Within r2SCAN on r2SCAN+rVV10 geometries, an O atom (in a molecule with no bond to the surface; bonded to C; accepting an H bond from O) of intact adsorbed EtCOOH on amorphous SiO2 with 4.1 OH per nm² (coverage 0.69 per nm²) (remark: one small patch, and a learned potential made the glass; the surface is metastable, as it has a lower form) is found to have a Bader charge of O (ground state) of -1.25 e, a Bader charge of O (with the core hole, counting its charge) of -0.70 e and an adsorbate's gain of Bader electrons with the core hole (which overstates the charge transfer) of 0.09. The fluorine-hydrogen pair (F_O–H_i) in β-gallium oxide in #12 (charge 0, on the O site with 3 Ga at 1.84 to 1.94 Å, atom: O with 3 Ga at 1.84 to 1.87 Å, 2.3 Å from the defect) was studied in r²SCAN, where its Bader charge of O (ground state) equals -1.30 e and its change in the Bader charge of O (from the perfect crystal) equals 0.00 e. Oxygen-site selenium (SeO) in monoclinic IGZO (InGaZnO4) in #10 (Ga and Zn ordered in rows, charge +4, on the O site with 1 Ga at 1.94 Å and 3 In at 2.21 to 2.23 Å, atom: O with 1 Se at 1.78 Å, 1 Zn at 2.11 Å and 2 In at 2.32 to 2.40 Å, 1.8 Å from the defect) was studied in r²SCAN, where its Bader charge of O (ground state) equals -1.12 e and its change in the Bader charge of O (from the perfect crystal) equals 0.16 e. Within r²SCAN, a native oxygen interstitial (O_i) in cubic yttrium oxide in #206 (charge +2, atom: O with 2 O at 1.47 to 1.48 Å and 3 Y at 2.32 to 2.85 Å, part of the defect) is found to have a Bader charge of O (ground state) of -0.25 e. The aluminum-aluminum pair (AlHf–AlHf) in monoclinic HZO (HfZrO4) in #7 (polar o-phase, (001) planes stacked Hf/Zr/Hf/Zr, q = -2) was studied in r²SCAN, where its Bader charge of O (one atom 1.0 Å from the defect's centre) equals -1.45 e, its Bader charge of O (one atom 1.7 Å from the defect's centre) equals -1.38 e, its Bader charge of O (one atom 2.4 Å from the defect's centre, the lower in value of 2 sorts there) equals -1.44 e, its Bader charge of O (one atom 2.4 Å from the defect's centre, the higher in value of 2 sorts there) equals -1.38 e, its Bader charge of Zr (one atom 2.7 Å from the defect's centre) equals 2.66 e and its Bader charge of O (one atom 2.7 Å from the defect's centre) equals -1.37 e. Within r2SCAN on r2SCAN+rVV10 geometries, a surface O atom (bonded to 2 Hf, and to Hf of the adsorbate; 0.2 Å below the adsorbate-free surface's top heavy atom) beside intact adsorbed HfCl4 on (001) facet of monoclinic-phase HfO2, fluorinated to 7.6 bridging F per nm² (adsorbed at a surface density of 0.95 × 10¹⁴ per cm²) (remark: one of several forms of this termination; the surface is metastable, as it has a lower form) is found to have a Bader charge of O (ground state) of -1.27 e and a Bader charge of O (with the core hole, counting its charge) of -0.78 e. Within r2SCAN on r2SCAN+rVV10 geometries, a surface O atom (bonded to 2 H and Zr; donating an H bond to F; 0.9 Å above the adsorbate-free surface's top heavy atom) beside reacted HF (split into F (on Zr) and H (on O)) on hydroxylated (-111) face of monoclinic-phase ZrO2 bearing 4.5 bridging OH groups per square nanometer (adsorbed at a surface density of 0.75 × 10¹⁴ per cm²) (remark: other products may be lower) is found to have a Bader charge of O (ground state) of -1.34 e and a Bader charge of O (with the core hole, counting its charge) of -0.86 e. Within r2SCAN on r2SCAN+rVV10 geometries, a surface O atom (bonded to 2 Sn; level with the surface's top heavy atom; one of 6 alike) of bare (110)-oriented surface of rutile-structured SnO2 is found to have a Bader charge of O (ground state) of -1.19 e and a Bader charge of O (with the core hole, counting its charge) of -0.74 e. An O atom (bonded to 2 Si at 1.62 to 1.72 Å and 1 Mo at 2.42 Å; 2.3 Å into the amorphous SiO2 from the electrode's outer plane) in a stack of amorphous SiO2 layer between (110)-oriented molybdenum electrodes with an additional 1.8 oxygen atoms per square nanometre was studied in r²SCAN (remark: one small model of the interface; the stack has a lower, rebuilt form), where its Bader charge of O (ground state) equals -1.69 e and its gain of electrons on the atom with a core hole (in the bands within about 1 eV of the Fermi level) equals -0.01. Within r²SCAN, the vacancy-hydrogen pair (V_Ge–H_i) in rutile germanium dioxide in #136 (in the q = -3 charge state) is found to have a Bader charge of O (one atom 1.4 Å from the defect's centre) of -1.32 e, a Bader charge of O (one atom 1.9 Å from the defect's centre) of -1.28 e, a Bader charge of O (one atom 2.0 Å from the defect's centre) of -1.22 e, a Bader charge of O (mean over 2 atoms 2.1 Å from the defect's centre) of -1.25 e, a Bader charge of O (one atom 2.5 Å from the defect's centre) of -1.27 e and a Bader charge of Ge (one atom 2.6 Å from the defect's centre) of 2.58 e. Within r²SCAN, aluminum-site beryllium (BeAl) in sapphire (alumina) (in the q = -1 charge state) is found to have a Bader charge of O (mean over 3 atoms 1.6 Å from the defect's centre) of -1.69 e, a Bader charge of O (mean over 3 atoms 2.5 Å from the defect's centre) of -1.65 e, a Bader charge of Al (mean over 3 atoms 2.9 Å from the defect's centre) of 2.51 e, a Bader charge of Al (mean over 3 atoms 3.0 Å from the defect's centre) of 2.51 e, a Bader charge of O (mean over 3 atoms 3.0 Å from the defect's centre) of -1.68 e and a Bader charge of Al (one atom 3.1 Å from the defect's centre) of 2.52 e. An O atom (bonded to H and C) of intact adsorbed acetic acid on bare MgO(100) surface (adsorbed at a surface density of 0.71 × 10¹⁴ per cm²) was studied in r2SCAN on r2SCAN+rVV10 geometries (remark: at best metastable, as a reacted form is lower; less sure, as electrons probably drifted into a level that the hole pulls down), where its Bader charge of O (with the core hole, counting its charge) equals -0.86 e and its adsorbate's gain of Bader electrons with the core hole (which overstates the charge transfer) equals 0.21. An O atom (bonded to C, and to Ir of the surface) of intact adsorbed HCOOH on Ir(111) surface with a 1/4 ML (2×2) oxygen overlayer in fcc hollow sites (adsorbed at a surface density of 0.98 × 10¹⁴ per cm²) was studied in r2SCAN on r2SCAN+rVV10 geometries, where its Bader charge of O (ground state) equals -1.16 e, its Bader charge of O (with the core hole, counting its charge) equals -0.71 e and its adsorbate's gain of Bader electrons with the core hole (which overstates the charge transfer) equals 0.55. Within r²SCAN, one oxygen atom introduced into the amorphous Ir45Ta55 structure (in one cell, at the highest saddle of the easiest endless path, with nearby atoms Ta 1.98, Ir 2.00, Ta 2.07, Ta 2.41 Å away) (remark: a learned potential made the glass) is found to have a Bader charge of O of -1.19 e, a rough partial volume of O of 7.6 Å³ and a largest displacement of a host atom (one of Ir) of 0.80 Å. An O atom (bonded to C and In; one of 6 alike) of gaseous tris(acetylacetonato)indium (In(acac)3) (free molecule) was studied in r2SCAN on r2SCAN+rVV10 geometries, where its Bader charge of O (ground state) equals -1.22 e and its Bader charge of O (with the core hole, counting its charge) equals -0.72 e. An O atom (bonded to C, and to 2 Mo of the surface; one of 2 alike) of intact adsorbed tricarbonyl(1,3-cyclohexadiene)ruthenium on bare Mo(110) surface (adsorbed at a surface density of 0.89 × 10¹⁴ per cm²) was studied in r2SCAN on r2SCAN+rVV10 geometries, where its Bader charge of O (ground state) equals -1.17 e, its Bader charge of O (with the core hole, counting its charge) equals -0.77 e and its adsorbate's gain of Bader electrons with the core hole (which overstates the charge transfer) equals 0.79.